crystal & case & method & shortest interfacial Cl-Pt bond, adsorbate Cl to substrate Pt [Å] \\
\hline
Cl2 adsorbed on bare Pt(111) & coverage 0.94 per nm², reacted: split into 2 × Cl (on Pt), 1 Cl-Cl bond opened & rev-vdW-DF2 & 2.48 \\